DFT results

Q: What does PBEsol+SOC give for Co3Ni2 (R-3m)?
A: The DOS near EF (about ±0.2 eV) is 1.132 states/eV per atom, the largest atomic spin magnetic moment is 1.625 μ_B and the highest atom-resolved orbital moment mL in absolute value is 0.069 μ_B.